Calculated properties

Formula & Symmetry & Case & Method & LDA decomposition energy (compound minus competing-phase mixture) [meV/atom] \\
\hline
Ti7AgAl24 & P4/mmm & compare: mixture & LDA against the same mixture relaxed again & 23 \\
cubic In$_{32}$P$_{31}$N & #215 & compare: mixture & LDA against the same mixture relaxed again & 22 \\
orthorhombic LaCoAl$_{4}$ & #51 & compare: mixture & LDA against the same mixture relaxed again & -25 \\
Zr$_{3}$AlC$_{2}$ MAX phase & - & compare: mixture & LDA against the same mixture relaxed again & 5 \\